Calculated properties

## NH2/NH-terminated a-Si3N4 (4.3 and 4.3 nm⁻², respectively) versus OH-terminated a-SiO2 (4.1 nm⁻²), initial uptake of tetraisopropoxohafnium with no inhibitor, precursor pressure at the surface 10 Pa
transition-state theory on rev-vdW-DF2//r2SCAN+rVV10 (no better than guessing on published processes) results
remark: this method missed its lab check on sticking probabilities; first steps on ideal surfaces, not a film's selectivity; one patch of a glass that a learned potential made; the slab has a lower form; this approach missed its lab check on selectivity
orders of magnitude by which the uptake rate on Si3N4 exceeds that on SiO2 at 150 °C: -0.1
orders of magnitude by which the uptake rate on Si3N4 exceeds that on SiO2 at 250 °C: -1.6
orders of magnitude by which the uptake rate on Si3N4 exceeds that on SiO2 at 350 °C: -2.8